Computed values

| crystal | symmetry | case | theory | remark | result | observed |
|---|---|---|---|---|---|---|
| AsSeCl | P21/m, monoclinic | ultrathin sheet, 1 layer thick | GW (G₀W₀@PBEsol) | - | calculated smallest valence-to-conduction band gap at the same k-point 2.527 eV | - |
| GeS2 (germanium disulfide) | Fdd2, orthorhombic | (010)-oriented surface, 20.7 Å thin film | HSE | - | calculated smallest valence-to-conduction band gap at the same k-point 2.748 eV | - |
| Pb4SnTe5 | I4/mmm, tetragonal | (100)-oriented surface, 9.1 Å thin film | HSE03 | - | calculated smallest valence-to-conduction band gap at the same k-point 1.019 eV | Pb0.8Sn0.2Te (alloy, Fm-3m): band gap = 0.21 eV (300 K, p-type, electrolyte contact, near-surface region, capacitance-voltage extrapolation) |
| Bi3AsS3 | P21/m, monoclinic | (010)-oriented surface, 4.1 Å thin film | HISS | - | calculated smallest valence-to-conduction band gap at the same k-point 1.631 eV | - |
| BaIn2Te4 | P4/nbm, tetragonal | - | HSE12 | - | calculated smallest valence-to-conduction band gap at the same k-point 1.872 eV | - |
| Cd2ZnS3 | P63mc | (10-10) surface, 6.9 Å film | GGA-PBEsol | - | calculated smallest valence-to-conduction band gap at the same k-point 1.654 eV | - |
| Li2S | Pnma | (010) surface, 3.8 Å film | HSE | - | calculated smallest valence-to-conduction band gap at the same k-point 3.507 eV | - |
| B2NP | Pmn21, orthorhombic | (100)-oriented surface, 7.2 Å thin film | HISS | - | calculated smallest valence-to-conduction band gap at the same k-point 3.344 eV | - |
| Pb3Zn2S2Te3 | Cm, monoclinic | (010)-oriented surface, 6.1 Å thin film | HSE | - | calculated smallest valence-to-conduction band gap at the same k-point 0.915 eV | - |
| beta-silver gallium oxide | - | (010)-oriented surface, 14.2 Å thin film | r²SCAN+rVV10+SOC | - | calculated smallest valence-to-conduction band gap at the same k-point 0.765 eV | bulk AgGaO2 (β, Pna21): band gap = 2.1 eV |
| SrZrPI | R3m, rhombohedral | (11-20)-oriented surface, 8.1 Å thin film | r²SCAN | doubtful: the gap is so narrow that the bands may be crossed or inverted | calculated smallest valence-to-conduction band gap at the same k-point 0.143 eV | - |
| RuSbAs | P21/c, monoclinic | - | HSE | - | calculated smallest valence-to-conduction band gap at the same k-point 1.111 eV; hole conductivity effective mass (directional harmonic mean) 0.464 m_e | - |